* YbBr2 (Pnnm, orthorhombic): SCAN+rVV10 (remark: 4f levels left out) calculated band-gap energy 5.2 eV